Simulation summary

According to DFT-PBEsol, a single Cu adatom on one layer of pseudomorphic Ru on Ir(111) (remark: not checked against measurements; the added element's arrangement is assumed) has a hopping diffusion barrier in the easiest direction of 0.145 eV.
According to r2SCAN + harmonic transition-state theory, N interstitial migration in Ru2Al3 [I4/mmm, No. 139] (highest-D direction, (001) in-plane, exposed to NH3 and H2 each at 1 bar, Henrian behavior and no compound precipitation assumed) (remark: not checked against measurements; reaching this path from the most stable site may cost more) has a log10 of the permeability in atoms/(m s) (100 °C) of -9.5, a log10 of the permeability in atoms/(m s) (400 °C) of 5.2 and a log10 of the permeability in atoms/(m s) (800 °C) of 12.2.
According to TASK, an O vacancy near the interface of amorphous HfO2 on amorphous InGa3Zn2O8 (0.2 Å into the amorphous HfO2 from interface 1) (remark: one site in one model; shallow levels aren't counted; includes a wider rearrangement of the stack; a lower structure may be missing) has a stable charge across the gap of amorphous InGa3Zn2O8 of 2 e.
According to DFT (r2SCAN), an O atom (bonded to 2 Ga and 1 Zn at 1.83 to 1.99 Å) in amorphous phase of InGaZnO4 (3 K/ps quench) (quenched, defect-free, sample ID 3) (remark: such values missed their lab check; a learned potential made the glass) has a quadrupole coupling C_Q of ¹⁷O of 3.91 MHz and a field-gradient asymmetry η of 0.29.
According to transition-state theory on RPBE//r2SCAN+rVV10, the reaction Cl* + H* → HCl(g) (recombinative desorption) with one atom from each of two neighbouring top atoms that aren't dimerised (SiH-Cl and SiH-H) on otherwise H-covered Si(001)-2×1, strained by +1.5% in its plane (2.44 nm² cell) (remark: r2SCAN+rVV10 missed its lab check on barriers; a lower path may exist) has a log10 of the rate constant of crossing the barrier in s⁻¹ (400 °C) of -1.9, a log10 of the rate constant of crossing the barrier in s⁻¹ (600 °C) of 1.5, a log10 of the rate constant of crossing the barrier in s⁻¹ (800 °C) of 3.7 and a log10 of the rate constant of crossing the barrier in s⁻¹ (1000 °C) of 5.2.
At the r2SCAN+rVV10 level, N2 adsorbed on TiN(111), with a full layer of O in the places of the next N, and H on one O in three (coverage 1.08 per nm², intact) (remark: an idealized termination) shows a net Bader charge on the adsorbate of 0.00 e and a work function change on adsorption of 0.00 eV.
At the rev-vdW-DF2 level, the band of the antisymmetric Hf-O stretch of O bonded to three Hf (mixed with the skeletal bend at Hf bonded to Cl and six O; one mode per cell) at the reacting site before the step O-HfCl3* + H2O → O-HfCl2(OH)* + HCl (earlier: HfCl4 binds at O-H and loses Cl as HCl) on hydroxylated m-HfO2(-111) with 2.3 terminal and 2.3 bridging OH groups per nm² (1.3 nm² surface cell) shows a mean length of the stretching bonds of 2.030 Å.
According to ωB97M-V//ωB97X-D3(BJ), gaseous Ir(N2) (name: (dinitrogen)iridium) (remark: not checked against measurements; unsure, as CCSD(T) disagrees; includes a large, rough spin-orbit shift; a ground state's spin is unsure) has an adiabatic electron affinity of 0.75 eV and an anion vertical detachment energy of 0.84 eV.
According to RPBE//rev-vdW-DF2, O atom adsorbed on Mo(110) at a CH2CHCH2 precoverage of 1.8 nm⁻² (supercell area of 1.12 nm²) (remark: the same calculation in rev-vdW-DF2 missed its lab check on clean surfaces) has a formation energy (against H2O(g) and H2(g)) of -1.54 eV and a change in adsorption energy from the clean surface (positive if weaker) of -0.13 eV.
At the LAK + Landauer transport level, N at the Σ9 symmetric tilt GB in fcc Rh with boundary plane (221) and tilt axis [1-10] (interstitial segregant, 2.31 atoms/nm² of boundary) (remark: the same calculation in r2SCAN missed its lab check on pure metals' clean boundaries; may not be converged) shows a specific resistance added to the clean boundary's of 0.067 fΩ m², a specific resistance of 0.464 fΩ m², a mean electron reflection probability of 51.3 % and a Landauer conductance per area of 1.107 ×10¹⁵ S/m².
At the DFT (r2SCAN) level, Ag [Fm-3m, No. 225] (remark: not checked against measurements) shows a bulk ballistic conductance per area at 300 K (along [111]) of 0.865 ×10¹⁵ S/m².
At the LAK + Landauer transport level, interstitial N at the (112)[1-10] symmetric tilt grain boundary in C11b MoSi2 (segregant areal density 2.44 nm^-2) (remark: the same calculation in r2SCAN missed its lab check on pure metals' clean boundaries; may not be converged; sensitive to the cell, as the crystal has few channels) shows a specific resistance added to the clean boundary's of 13.7 fΩ m², a specific resistance of 30.1 fΩ m², a mean electron reflection probability of 77.8 % and a Landauer conductance per area of 0.02587 ×10¹⁵ S/m².
At the harmonic transition-state theory on rev-vdW-DF2 level, the reaction Ru(EtCp)(dmpd)* + O* → Ru(cyclo[C(CHCH3)CHCHCHCH])(dmpd)* + OH* on Ru(10-11) (dmpd: 2,4-dimethylpentadienyl) (remark: this method missed its lab check on barriers) shows a log10 of the forward rate constant in s⁻¹ (200 °C, per site at unit coverages) of -1.9, a log10 of the forward rate constant in s⁻¹ (300 °C, per site at unit coverages) of 0.8 and a log10 of the forward rate constant in s⁻¹ (400 °C, per site at unit coverages) of 2.7.
According to unimolecular rate theory on r2SCAN-D4//PBE0-D3(BJ), gaseous PtF5 (10 Pa in N2 diluent (100 Pa)) (remark: the same calculation in ωB97M-V missed its lab check on main-group rates; spin-orbit coupling is treated only roughly) has a log10 of an upper bound on the total one-step unimolecular decomposition rate in s⁻¹ (100 °C) of -5.7, a log10 of an upper bound on the total one-step unimolecular decomposition rate in s⁻¹ (200 °C) of -1.8, a log10 of an upper bound on the total one-step unimolecular decomposition rate in s⁻¹ (300 °C) of 0.6, a log10 of an upper bound on the total one-step unimolecular decomposition rate in s⁻¹ (400 °C) of 2.2 and a temperature at which an upper bound on the total one-step unimolecular decomposition rate reaches 0.01 s⁻¹ of 195 °C.
At the HSE06 on r2SCAN geometries level, the metal atom (of those within 4 Å) whose 1s level changes most at an O vacancy (charge +2) in amorphous 1:1:2 indium-gallium-zinc oxide (remark: such values missed their lab check; a learned potential made the glass; some sites aren't minima in HSE06; most sites include a lasting rearrangement of the glass) shows a size of the quadrupole coupling C_Q of ⁷¹Ga (mean over 4 sites where that is Ga) of 39.0 MHz, a size of the quadrupole coupling C_Q of ⁷¹Ga (lowest of 4 sites where that is Ga) of 25.5 MHz, a size of the quadrupole coupling C_Q of ⁷¹Ga (highest of 4 sites where that is Ga) of 64.2 MHz and a scatter (1σ) of the size of the quadrupole coupling C_Q of ⁷¹Ga (over 4 sites where that is Ga) of 17.7 MHz.
According to HSE06 on r2SCAN geometries, a Ga atom (bonded to 4 O; to 5 O without the defect; 2.37 Å from the defect) at an O vacancy (charge +2; the missing O was bonded to 4 Ga; nearest metals Ga at 1.9 Å, Ga at 2.1 Å, Ga at 2.2 Å, Ga at 2.4 Å and Ga at 3.6 Å) in amorphous oxide of Ga and Zn in the atomic ratio 5:1 (remark: such values missed their lab check; a learned potential made the glass) has a quadrupole coupling C_Q of ⁷¹Ga of 10.3 MHz.